Q: What does PBEsol give for Sn(Ge) in Sc₂V₂Ge₂N [I4/mmm] (1 of 10 replaced)?
A: The DOS within ~0.4 eV of EF is 0.762 states/eV per atom.

Q: What does HSE06 give for a neutral Zn vacancy (site 3 of 3) in Ca2Zn4InGa3 [P-4m2] (30-atom cell)?
A: The DOS within ~0.4 eV of EF is 0.317 states/eV per atom.

Task: estimate the r²SCAN result for FeRu₂Ir₈ [Cm] (remark: not the ground state).
Answer: DOS within ~0.4 eV of EF 0.870 states/eV per atom, spin polarization ratio near the Fermi energy 0.28 % and largest single-site spin moment (m_max) 3.056 Bohr magnetons

Task: estimate the WC result for a neutral Ag vacancy in Sc2MnAgC [P4/mmm] (30-atom cell) (remark: not the ground state).
Answer: DOS within ~0.4 eV of EF 0.836 states/eV per atom, spin polarization ratio near the Fermi energy -27.39 %, total spin magnetic moment of the cell 13.39 Bohr magnetons and largest single-site spin moment (m_max) 2.703 Bohr magnetons

Q: What does PBEsol give for Pd₁₇PtTe₁₂ [Amm2]?
A: The DOS within ~0.4 eV of EF is 0.531 states/eV per atom.

Task: estimate the r²SCAN result for Ta₂WV₃C₆ [C2/m].
Answer: DOS within ~0.4 eV of EF 0.459 states/eV per atom

Task: estimate the PBEsol result for Rh₄NiPt₃Ge₄ [P-43m].
Answer: DOS within ~0.4 eV of EF 0.405 states/eV per atom, highest zone-center phonon frequency of the computed cell 279.1 cm^-1 and mixing enthalpy with respect to F-43m RhPtGe and F-43m RhNiGe 8.105 meV/atom

Task: estimate the rMS-RPBEl result for CdI2-type PdTe₂.
Answer: DOS within ~0.4 eV of EF 0.450 states/eV per atom

Task: estimate the LDA result for Nᵢ× in Ni₂AgAl₃ [P4/mmm] (24 atoms per supercell).
Answer: DOS within ~0.4 eV of EF 0.369 states/eV per atom

Q: What does rev-vdW-DF2 give for Taᵢ× in Hf₃TaSe₈ [P-3m1] (36 atoms per supercell)?
A: The DOS within ~0.4 eV of EF is 0.382 states/eV per atom.

Q: What does PBEsol give for Rh₂NiSn [Fm-3m]?
A: The DOS within ~0.4 eV of EF is 1.232 states/eV per atom, the spin polarization ratio near the Fermi energy is -44.19 % and the largest single-site spin moment (m_max) is 0.599 Bohr magnetons.

Q: What does r²SCAN give for Znᵢ× in Sr₂PdZn [R3m] (28 atoms per supercell)?
A: The DOS within ~0.4 eV of EF is 0.613 states/eV per atom.

Task: estimate the MVS result for Liᵢ× in SrCuTeO₆ [P312] (27 atoms per supercell).
Answer: DOS within ~0.4 eV of EF 0.204 states/eV per atom, spin polarization ratio near the Fermi energy 86.56 %, total spin magnetic moment of the cell 4.002 Bohr magnetons and largest single-site spin moment (m_max) 0.594 Bohr magnetons

Task: estimate the r²SCAN result for Gd(Nb) in L12 NbRu₃ (1 of 8 replaced).
Answer: DOS within ~0.4 eV of EF 1.099 states/eV per atom, spin polarization ratio near the Fermi energy 0.81 %, total spin magnetic moment of the cell 6.891 Bohr magnetons and largest single-site spin moment (m_max) 7.045 Bohr magnetons

Q: What does HSE12s give for YScRhNi [F-43m]?
A: The DOS within ~0.4 eV of EF is 0.496 states/eV per atom.

Q: What does PBEsol give for V(Y)× in Y₂Co₃AlGe₄ [P-4m2] (30 atoms per supercell)?
A: The DOS within ~0.4 eV of EF is 0.731 states/eV per atom, the total spin magnetic moment of the cell is 0.000 Bohr magnetons and the largest single-site spin moment (m_max) is 0.000 Bohr magnetons.